Calculations on monoclinic ordered YScSe1.5S0.5 (space group Pm, #6) with PET-OMat-S (machine-learned potential) yield a cell volume per atom of 21.7 Å³ per atom.
Calculations on tetragonal ordered Cs0.5K0.5NaS (space group P4mm, #99) with MS0 yield a cell volume per atom of 28.3 Å³ per atom.
With AM05, we obtain for orthorhombic NbPtAl2 (space group Cmmm, #65) a cell volume per atom of 15.3 Å³ per atom.
With DFT-LDA, we obtain for Zr3S3SeTe2 (space group P31m) a cell volume per atom of 24.1 Å³ per atom.
Calculations on monoclinic InBY4Sb6 (space group Cm, #8) with HISS yield a cell volume per atom of 32.9 Å³ per atom.
With r²SCAN, we obtain for orthorhombic ordered In0.5Ga0.5BN2 (space group Amm2, #38) (uniaxial strain ∥ [010]: +3.6%) a cell volume per atom of 9.5 Å³ per atom.
Calculations on tetragonal ordered Mg0.6Zn0.4Te (space group I-4m2, #119) (uniaxial strain ∥ [001]: +1.5%) with r²SCAN yield a cell volume per atom of 31.8 Å³ per atom.
With HSE, we obtain for Pb6Se5 (space group C2/m) a cell volume per atom of 30.5 Å³ per atom.
With LAK, we obtain for rhombohedral SrCaPI (space group R3m, #160) a cell volume per atom of 32.9 Å³ per atom.
Calculations on orthorhombic Cu2SnS2Se (space group Cmc21, #36) with GGA-PBEsol yield a cell volume per atom of 20.5 Å³ per atom.
With HSE, we obtain for tetragonal ordered Mg0.5Hg0.5Te (space group P-4m2, #115) a cell volume per atom of 34.5 Å³ per atom.
With r²SCAN+rVV10, we obtain for Ni2AuGa (space group P4/mmm) a cell volume per atom of 12.8 Å³ per atom.
Calculations on rhombohedral ordered AgAl0.5In0.5 (space group R3m, #160) with GGA-PBEsol yield a cell volume per atom of 19.4 Å³ per atom.
Calculations on NaICl2 (space group P63/mmc) with r²SCAN+D3(BJ) yield a cell volume per atom of 31.0 Å³ per atom.
With PET-OMat-S (machine-learned potential), we obtain for trigonal Ga3Al3Sb4As2 (space group P3m1, #156) a cell volume per atom of 27.8 Å³ per atom.
With r²SCAN+rVV10, we obtain for ScGaAl2N4 (space group Cmmm) (at 16 GPa) a cell volume per atom of 8.9 Å³ per atom.
Calculations on tetragonal Y2PdRh (space group P4/mmm, #123) with BEEF-vdW yield a cell volume per atom of 21.2 Å³ per atom.
Calculations on trigonal Hf2CoPdGe2 (space group P3m1, #156) with HISS+SOC yield a cell volume per atom of 16.1 Å³ per atom.
Calculations on tetragonal Zr2AgCu (space group P4/mmm, #123) with HSE yield a cell volume per atom of 18.6 Å³ per atom.
With r²SCAN+rVV10, we obtain for WMoSe2S2 (space group P1) a cell volume per atom of 19.4 Å³ per atom.
Calculations on monoclinic K2CoF2Br2 (space group C2/m, #12) (+2% biaxial strain parallel to (001)) with HSE yield a cell volume per atom of 23.8 Å³ per atom.
With DFT-LDA, we obtain for cubic NaCaP (space group F-43m, #216) a cell volume per atom of 24.3 Å³ per atom.
With HSE12s+SOC, we obtain for Ba3SnS4 (space group Pmm2) a cell volume per atom of 31.2 Å³ per atom.
Calculations on hexagonal ordered Rb2NaAs0.5P0.5 (space group P-6m2, #187) with PET-OMat-S+D3(BJ) (machine-learned potential) yield a cell volume per atom of 34.0 Å³ per atom.
With GGA-PBEsol, we obtain for tetragonal CoCuAl (space group I4mm, #107) a cell volume per atom of 11.5 Å³ per atom.
Calculations on Al2BP3 (space group P3m1) (-1% biaxial strain in the (0001) plane) with GGA-PBEsol yield a cell volume per atom of 17.1 Å³ per atom.
With SevenNet-l3i5 (machine-learned potential), we obtain for rhombohedral ordered LiCdP0.5Sb0.5 (space group R3m, #160) a cell volume per atom of 22.1 Å³ per atom.
Calculations on tetragonal Mg3YPd4 (space group P4/mmm, #123) with r²SCAN yield a cell volume per atom of 17.3 Å³ per atom.
With r²SCAN+D3(BJ), we obtain for cubic H (space group Pa-3, #205) (at 4 GPa) (remark: doubtful: two programs disagree under rVV10) a cell volume per atom of 6.3 Å³ per atom.
Calculations on orthorhombic Pd3Cu5 (space group Cmmm, #65) (uniaxial strain ∥ [001]: +0.8%) with HSEsol (remark: doubtful: it relaxed to a cell whose proportions differ from the given one's by over 8%) yield a cell volume per atom of 12.7 Å³ per atom.
With r²SCAN, we obtain for tetragonal K2TeCl4I2 (space group I4/m, #87) a cell volume per atom of 34.9 Å³ per atom.
Calculations on TiNi2Al3 (space group P4/mmm) with r²SCAN yield a cell volume per atom of 13.1 Å³ per atom.